First-principles data

MnPd2Zn (space group Pmmm) by r2SCAN+SOC => orbital moments (spins along c, Mn) 0.013 μB, orbital moments (spins along b, Mn) 0.012 μB
Sr3V2O3S4 (space group P63), (12-30) surface, ending in Sr (out of Sr2O) over O, S, O (out of OS), S (out of OS), VS, SrO (out of Sr2O) and S, from the bulk band edges by DFT-HSE06 => surface electron affinity 2.5 eV
FePt3 (space group P6_3/mmc) by r2SCAN+SOC => orbital moments (spins along c, Fe) 0.083 μB, orbital moments (spins along c, Pt) 0.105 μB, orbital moments (spins along a, Fe) 0.093 μB, orbital moments (spins along a, Pt) 0.099 μB
MnSc2Se4 (space group C2/m) by r2SCAN+SOC => orbital moments (spins along b, Mn) 0.014 μB, orbital moments (spins along [−0.05 0 1], Mn) 0.014 μB
BaZn2(AsO4)2 (space group P2_1/c), antisite Ba on the Zn sublattice, site 4e, (x, y, z) = (0.43, 0.08, 0.72), μ limit with the lowest defect E_form by r2SCAN with HSE06 band edges (remark: further charges may be stable) => formation energy with Fermi level at valence band top (charge +1) 0.48 eV, formation energy with Fermi level at valence band top (charge 0) 1.65 eV
V2Te9 (space group C2/c) by DFT-r2SCAN => mean field temperature 380 K, magnon bandwidth 115 meV
CoNb3S6 (space group P6_322), neutral Nb monovacancy, Wyckoff position 4f (1/3, 2/3, 0.5), Nb-rich conditions by DFT-r2SCAN (remark: ends as Co on Nb's site beside a vacancy of Co) => formation energy 4.7 eV
KCdSb (space group P4/nmm), Mn on Cd's site, in the growth that favours it most by r2SCAN+rVV10 with HSE06 band edges => formation energy with Fermi level in mid gap 0.16 eV
Ca2BiVO6 (space group Cmc2_1), Mo-for-vanadium substitution, optimal growth conditions for forming the defect by r2SCAN with HSE06 band edges => formation energy with Fermi level in mid gap 0.43 eV
6H-ZnS (space group P6_3mc), p-type carriers by HSE06+SOC => Seebeck coefficient at 900 K (doping 1e+18 per cm³) 719 μV/K, Seebeck coefficient at 900 K (doping 1e+19 per cm³) 521 μV/K, Seebeck coefficient at 900 K (doping 1e+20 per cm³) 326 μV/K, Seebeck coefficient at 900 K (doping 1e+21 per cm³) 152 μV/K
Y2CoIr4Si3 (space group P-4m2) by r2SCAN+SOC => orbital moments (spins along c, Y) -0.021 μB, orbital moments (spins along a, Y) -0.005 μB
Mn3FeN3 (space group P6_3/mmc) by r2SCAN+SOC => orbital moments (spins along c, Mn) 0.003 μB, orbital moments (spins along c, Fe) 0.022 μB, orbital moments (spins along a, Mn) -0.002 μB, orbital moments (spins along a, Fe) 0.045 μB
TaV3Mn4 (space group Pmmm) by DFT-r2SCAN (remark: may be wrong, to judge by measurements) => spin wave stiffness 8000 meV Å², exchange stiffness 46 pJ/m
Ni3P(110) contact on SnS(100) by r2SCAN+rVV10 with HSE06 band edges (remark: this method failed a lab check: a barrier's change between two metals on one substrate) => electron barrier 0.41 eV
ordered AuIn0.5Ga0.5 (space group C2/m) by DFT-r2SCAN => field gradient Vzz (Au) -1.26 ×10²¹ V/m², field gradient's asymmetry (Au) 0.72, quadrupole coupling size (Au) 16.7 MHz, highest NQR line (Au) 9.03 MHz
Ca2MgIr2 (space group Immm), 193Ir nuclear gamma resonance (NGR) spectrum by DFT-r2SCAN => quadrupole splitting (Ir) -2.99 mm/s, field gradient Vzz (Ir) -18.0 ×10²¹ V/m², field gradient's asymmetry (Ir) 0.69
ordered Sc0.5Al0.5N (space group Pmc2_1) by DFT-r2SCAN (remark: signs depend on the cell's orientation) => Pockels coefficient (r33) -0.18 pm/V
diamond (C), substitutional Sn, optimal growth conditions for forming the defect by r2SCAN with HSE06 band edges => formation energy with Fermi level in mid gap 13.80 eV
MoFeB2 (space group Amm2) by r2SCAN+SOC => orbital moments (spins along b, Mo) 0.003 μB, orbital moments (spins along a, Mo) 0.005 μB
La4PdPt (space group P4/mcc) by DFT-r2SCAN => net magnetic moment 0.0 μB/atom
Ba2CoN2 (space group I4/mmm) by DFT-r2SCAN => mean electron effective mass 2.00 m_e
La3CuGeSe7 (space group P6_3) by GW (G0W0 from r2SCAN) => calculated least direct gap 2.42 eV, quasiparticle weight at valence top 0.75, quasiparticle weight at conduction bottom 0.78, calculated band gap with spin-orbit coupling 2.30 eV, calculated least direct gap with spin-orbit coupling 2.36 eV; vs measured: band gap = 2.0 eV (hexagonal, approximate value)
HgCdTeS (space group R3m), p-type carriers by HSE06+SOC => Seebeck coefficient at 900 K (doping 1e+18 per cm³) -17 μV/K, Seebeck coefficient at 900 K (doping 1e+19 per cm³) 70 μV/K, Seebeck coefficient at 900 K (doping 1e+20 per cm³) 142 μV/K
nickel-niobium-silicon amorphous alloy (59 at.% Ni, 28 at.% Nb and 13 at.% Si) by DFT-r2SCAN (remark: a learned potential made the glass; the density missed its lab check) => Young's modulus 131.522 GPa, mean coordination by solid-angle shells 12.167, mean bond length by solid-angle shells 2.618 Å